Simulation summary

[r2SCAN meta-GGA] InN, (10-10) surface: specific surface energy = 1.4 J m-2
[r2SCAN meta-GGA] Hf8C5 (R-3m, no. 166), (01-15) surface: specific surface energy = 2.5 J m-2
[DFT (PBEsol)] Hf3GaO (Cmcm, no. 63), (131) surface: specific surface energy = 1.9 J m-2
[r2SCAN+rVV10] Y3GaS6 (Cmc21, no. 36), (221) surface: specific surface energy = 0.7 J m-2
[r2SCAN meta-GGA] Pd13Te2 (P-1, no. 2), (010) surface: specific surface energy = 1.1 J m-2
[r2SCAN meta-GGA] L12 TiPd3 (Pm-3m), (211) surface: specific surface energy = 2.0 J m-2
[r2SCAN meta-GGA] La10Sn4O3 (I4/mmm, no. 139), (001) surface: specific surface energy = 0.6 J m-2
[r2SCAN meta-GGA] Nb7Mo2 (Immm, no. 71), (211) surface: specific surface energy = 2.6 J m-2
[r2SCAN meta-GGA] protoenstatite (MgSiO3), (111) surface: specific surface energy = 1.4 J m-2
[r2SCAN+rVV10] Zr5Sn3Si (P63/mcm, no. 193), (11-22) surface: specific surface energy = 1.8 J m-2
[r2SCAN meta-GGA] Pm3Er (P63/mmc, no. 194), (0001) surface: specific surface energy = 0.9 J m-2
[r2SCAN meta-GGA] NbVGeC (P-3m1), (01-11) surface: specific surface energy = 2.0 J m-2
[r2SCAN meta-GGA] Sc4As3S (Cmmm), (010) surface: specific surface energy = 0.7 J m-2
[r2SCAN+rVV10] Ho2FeAl3 (R-3m), (10-11) surface: specific surface energy = 1.7 J m-2
[r2SCAN+rVV10] MgHg2Te3 (Cc, no. 9), (13-3) surface: specific surface energy = 0.3 J m-2
[r2SCAN meta-GGA] PaRhAl5 (P4/mmm, no. 123), (113) surface: specific surface energy = 1.7 J m-2
[r2SCAN+rVV10] Nd2Er3Te6 (C2/m, no. 12), (131) surface: specific surface energy = 0.6 J m-2
[r2SCAN meta-GGA] Cu4Au3Al2 (P-1, no. 2), (210) surface: specific surface energy = 1.1 J m-2
[r2SCAN meta-GGA] Cu3SbSe4 (I-42m, no. 121), (112) surface: specific surface energy = 0.3 J m-2
[r2SCAN meta-GGA] CaAl2Si2-type BaCd2As2 (P-3m1, no. 164), (0001) surface: specific surface energy = 0.5 J m-2
[r2SCAN+rVV10] In3AlCl6 (Cmc21, no. 36), (001) surface: specific surface energy = 0.1 J m-2
[r2SCAN+rVV10] Ni2Se3 (P-31c, no. 163), (0001) surface: specific surface energy = 0.6 J m-2
[r2SCAN meta-GGA] Mn2InCr3Se8 (R-3m, no. 166), (10-17) surface (remark: may be polar): specific surface energy = 0.7 J m-2
[r2SCAN meta-GGA] Zr2TcCo (Fm-3m), (111) surface: specific surface energy = 2.3 J m-2